First-principles data

ωB97M-V//ωB97X-D3(BJ) gives the gas-phase dissociative electron attachment e⁻ + TeHF → TeF + H⁻ (remark: not checked against measurements) a thermodynamic threshold energy at 0 K of 1.82 eV.
harmonic transition-state theory on r²SCAN+rVV10//rev-vdW-DF2 predicts that the elementary step CH₃C(C)CH₂* + O* → CH₃C(C)CH* + OH* on W(110) (remark: the same calculation in rev-vdW-DF2 missed its lab check on barriers) has a base-10 logarithm of the per-site forward rate constant in s⁻¹ at 200 °C and unit coverages of 0.0, a base-10 logarithm of the per-site forward rate constant in s⁻¹ at 300 °C and unit coverages of 2.3, a base-10 logarithm of the per-site forward rate constant in s⁻¹ at 400 °C and unit coverages of 3.9 and a log10 of the backward rate constant in site⁻¹ s⁻¹ at 300 °C and unit coverages of 7.0.
ωB97M(2)//PBE0-D3(BJ) gives the gas-phase reaction Ge2H6 + NH3 → GeH3(NH2) + GeH4 (remark: not checked against measurements) a ΔrH(298 K) of 31.8 kJ/mol.
r²SCAN-D4/SMD//B3LYP-D4 gives the aqueous cleavage of the Si-O bond of Si(NH2)(OH)2-OSiH3 (a cluster model of silicon oxynitride) by HF with H3O⁺ (3 further explicit waters, etchant at 1 mol/L, its parts already together, associative path) (remark: this method missed its lab check; the change with temperature is unreliable; probably overstates the barrier, as another protonated group would leave first) a log₁₀(k_TST/s⁻¹) per bond (80 °C, [preassociated etchant] = 1 M) of 5.6.
r2SCAN predicts that an extra Cu atom in amorphous GeS2 (mean over cells' lowest sites) (remark: not checked against measurements; a learned potential made the glass; the guest binds to a flaw of the glass in some cells; a charge between them is left out, as it didn't stay on the guest) has an ε(+/-) − Ev of 0.61 eV.
ωB97M-V//r²SCAN+rVV10 predicts that the etch step *HfF5 + HCl(g) → *HfF5-Cl + H (on 1 F) (HCl splitting its H-Cl bond) on fluorinated (-111)-oriented slab of monoclinic HfO₂ with 18.3 × 10¹⁴ fluorine atoms per cm² (1.31 nm² cell) (remark: not checked against measurements; other bonds change too; the product isn't quite the equation's; the surface is metastable, as it has a lower form) has an energy of reaction, separated reactants to product of -0.08 eV.
PBEsol gives the band of the symmetric B-Cl stretch of Cl bonded to B and Ru (mixed with the motion of the slab's own bonds; skeletal bend at Ru bonded to B, Cl and 9 Ru; one mode per cell) at the reacting site after the step BCl3 → BCl2* + Cl* on clean Ru(0001) (1.0 nm² cell) (remark: such values missed their lab check in r2SCAN+rVV10; the product may have lower forms) a harmonic vibrational wavenumber ν̃ of 309 cm^-1.
rev-vdW-DF2 gives CH₃OH* dissociation to CH₃* + OH* on Mo₃Si(110)-Si (remark: not checked against measurements) a ΔrE for separately adsorbed species of -1.05 eV.